First-principles data

A hafnium substitutional on titanium in TiMoSi (P31m, #157) (1 of 9 replaced) was studied in MACE-MPA-0 (machine-learned potential), where its substitution energy E_sub equals -0.10 eV.
Within N12, Sn substituting for Sb (site 1 of 4) in Al7P2AsSb4 (R3m) (1 in 16) (remark: doubtful: it includes the strain energy of another functional's geometry) is found to have a substitution energy E_sub of 1.01 eV.
A carbon substitutional on silicon in Zn2SiO4 (zinc silicate) (I-42d, #122) (1 of 8 replaced) was studied in BEEF-vdW (remark: doubtful: it includes the strain energy of another functional's geometry), where its substitution energy E_sub equals 5.94 eV.
Ga substituting for Sn (next to 1 Ge and 3 Sn) in Sn5Ge7 (P3) (1 in 15) was studied in PBEsol, where its substitution energy E_sub equals -0.11 eV.
Within GAM, an iron substitutional on ruthenium in Ru2CoNi2Al5 (P4/mmm, #123) (1 of 8 replaced) (remark: doubtful: it includes the strain energy of another functional's geometry) is found to have a substitution energy E_sub of 1.01 eV.
A cadmium substitutional on gallium in Ba2GaAl (R3m, #160) (1 of 7 replaced) was studied in r²SCAN+SOC (remark: doubtful: it includes the strain energy of another functional's geometry), where its substitution energy E_sub equals 0.74 eV.
A sulfur substitutional on oxygen (6-fold site) in Cs2CaCd2O4 (C2/m, #12) (1 of 12 replaced) was studied in PBEsol, where its substitution energy E_sub equals 1.25 eV.
A platinum substitutional on tin in CaSnO3 (calcium stannate) (R-3, #148) (1 of 8 replaced) was studied in PBEsol, where its substitution energy E_sub equals 3.56 eV.
Within HSE06, In substituting for Sn (site 3 of 3) in Pb5Sn3S4Se4 (Pmm2) (1 in 6) (remark: doubtful: it includes the strain energy of another functional's geometry) is found to have a substitution energy E_sub of 0.14 eV.
S substituting for O (3-fold site) in SrCuO2 (Cmcm) (1 in 16) was studied in SevenNet-0 (machine-learned potential), where its substitution energy E_sub equals 2.24 eV.
Mn substituting for Pd in PdIn (Pm-3m) (1 in 16) was studied in r²SCAN, where its substitution energy E_sub equals 1.38 eV.
A molybdenum substitutional on tungsten in Zr2W2C3 (R-3m, #166) (1 of 8 replaced) was studied in HSE06, where its substitution energy E_sub equals -0.12 eV.
A nickel substitutional on platinum in Ir3Pt (I4/mmm, #139) (1 of 8 replaced) was studied in PBEsol, where its substitution energy E_sub equals -0.13 eV.
A gallium substitutional on boron in hexagonal vanadium diboride (1 of 16 replaced) was studied in r²SCAN, where its substitution energy E_sub equals 4.29 eV.
Within HSE06, Ge substituting for N in ZnCN2 (C2) (1 in 16) is found to have a substitution energy E_sub of 4.01 eV.
Within MACE-MPA-0 (machine-learned potential), an arsenic substitutional on selenium in MgCdSe2 (P-4m2, #115) (1 of 16 replaced) is found to have a substitution energy E_sub of 1.61 eV.
An arsenic substitutional on tin (5-fold site) in Ba3Au8Sn3 (P-1, #2) (1 of 6 replaced) was studied in PBEsol, where its substitution energy E_sub equals 0.31 eV.
Within r²SCAN, an yttrium substitutional on scandium in LaScP (I4/mmm, #139) (1 of 10 replaced) is found to have a substitution energy E_sub of 0.37 eV.
Within PET-MAD-S 1.6 (machine-learned potential), a carbon substitutional on boron in MgRh2PtB (P4/mmm, #123) (1 of 8 replaced) is found to have a substitution energy E_sub of 1.36 eV.
Within r²SCAN, a zinc substitutional on aluminum (site 1 of 3) in Y2Au3Al4Sn (C222, #21) (1 of 12 replaced) is found to have a substitution energy E_sub of 0.66 eV.
Within SOGGA, an oxygen substitutional on nitrogen (site 1 of 3) in Nb3WCN3 (P3m1, #156) (1 of 12 replaced) (remark: doubtful: it includes the strain energy of another functional's geometry) is found to have a substitution energy E_sub of -1.24 eV.
Within r²SCAN-L, a tin substitutional on titanium (site 2 of 2) in D024 TiPd3 (P63/mmc, #194) (1 of 12 replaced) (remark: doubtful: it includes the strain energy of another functional's geometry) is found to have a substitution energy E_sub of 0.53 eV.
A hafnium substitutional on yttrium in Mg4LaY (F-43m, #216) (1 of 8 replaced) was studied in r²SCAN+SOC, where its substitution energy E_sub equals 1.61 eV.
Within r²SCAN+D3(BJ), a sodium substitutional on magnesium (site 2 of 2) in Mg3V2O8 (magnesium orthovanadate) (Cmce, #64) (1 of 6 replaced) is found to have a substitution energy E_sub of 4.69 eV.
Within r²SCAN, a germanium substitutional on gallium in ZnGaAsS (R3m, #160) (1 of 13 replaced) (remark: doubtful) is found to have a substitution energy E_sub of 1.94 eV.
Within PBEsol, a silicon substitutional on germanium (4-fold site) in Ca2Pd4SnGe3 (P-4m2, #115) (1 of 12 replaced) is found to have a substitution energy E_sub of -0.01 eV.
Within SevenNet-0 (machine-learned potential), a phosphorus substitutional on oxygen (site 3 of 3) in K2LiBO3 (P1, #1) (1 of 18 replaced) is found to have a substitution energy E_sub of 5.02 eV.
A chromium substitutional on vanadium in D022 VPt3 (I4/mmm, #139) (1 of 9 replaced) was studied in r²SCAN, where its substitution energy E_sub equals 0.80 eV.
A selenium substitutional on phosphorus in LaNiP (P63/mmc, #194) (1 of 12 replaced) was studied in PBEsol, where its substitution energy E_sub equals -0.09 eV.
An oxygen substitutional on nitrogen (1-fold site) in LiN3 (lithium azide) (R-3m, #166) (1 of 24 replaced) was studied in PBEsol (remark: doubtful: the cell's symmetry or starting geometry may have kept it from a lower structure), where its substitution energy E_sub equals 0.80 eV.
A bismuth substitutional on silicon (site 1 of 2) in SiSe2 (silicon diselenide) (P21/c, #14) (1 of 8 replaced) was studied in LDA (remark: doubtful: it includes the strain energy of another functional's geometry), where its substitution energy E_sub equals 1.39 eV.
Within r²SCAN, a lead substitutional on bismuth in ullmannite-type IrBiSe (1 of 8 replaced) (remark: doubtful) is found to have a substitution energy E_sub of 0.61 eV.